When TiMo2Te6 (#12) is calculated with r²SCAN+rVV10, the absolute value of eQV_zz/h at the molybdenum nucleus is 4.43 MHz and the highest Mo NQR frequency is 1.30 MHz.